First-principles data

compound & space group & case & functional & remark & result & measured \\
\hline
ZnSc₂GeN₄ & Pm, no. 6 & - & LMBJ & doubtful & hole effective mass m_h* harmonically averaged over directions 2.781 m₀ & - \\
gold indium telluride AuInTe₄ & C2/m, no. 12 & (001) in-plane biaxial strain of -3% & HSE06 hybrid DFT & - & D(E) averaged from about 0.2 eV below to about 0.2 eV above E_F 0.135 states/eV per atom; strain energy 9.045 meV atom⁻¹; average in-plane normal stress (+ tensile, − compressive) -1.430 GPa & - \\
magnesium tin oxide MgSn₃O₄ & I4mm, no. 107 & - & optB88-vdW & - & V/N 18.3 Å^3/atom & - \\
NaO2Cl & C2/c & - & HSE06 hybrid DFT & - & calculated band-gap energy 4.29 eV & - \\
Rb2CdF2Cl2 & I4/mmm & at 4.5 GPa & DFT (PBEsol) & - & static dielectric constant ε_0 5.9 & - \\
Mn-Pt compound MnPt₅ & Cmmm, no. 65 & (010) in-plane biaxial strain of -1% & SCAN+rVV10 & - & net magnetic moment μ 0.86 μB/atom & - \\
Hf-Zr-Mo-Ir compound HfZrMoIr & F4̄3m, no. 216 & - & DFT (PBEsol) & - & K_0 200 GPa & - \\
scandium niobium phosphide ScNbP₂ & R3̄m, no. 166 & at the lattice parameters of ScZrP₂ & DFT (PBEsol) & - & lowest Γ-point phonon frequency excluding acoustic modes (imaginary reported as negative) 136.1 cm⁻¹ & - \\
vanadium disulfide & Pa3̄, no. 205 & at the lattice parameters of MnS₂ & r2SCAN meta-GGA & - & net magnetic moment μ 1.00 μB/atom & - \\
rock-salt tantalum carbide & Fm3̄m, no. 225 & [001], [110] shear strain component = +1.5% & DFT (PBEsol) & - & bulk resistivity at room temperature 15.1 μΩ cm & unstrained TaC (fcc, Fm-3m): resistivity 30 μΩ cm (293 K) \\
tantalum molybdenum indium carbide TaMoInC & P3̄m1, no. 164 & - & DFT (PBEsol) & - & elastic modulus C33 304.9 GPa; elastic modulus C44 111.4 GPa; ν_H 0.278; v_L (polycrystal) 5.266 km/s; transverse sound velocity v_t of the polycrystalline aggregate 2.920 km/s; θ_D^el 394.2 K & - \\
ordered ScTe₀.₅Se₀.₅ & R3̄m, no. 166 & - & r2SCAN meta-GGA & - & bulk resistivity at room temperature 72.9 μΩ cm & - \\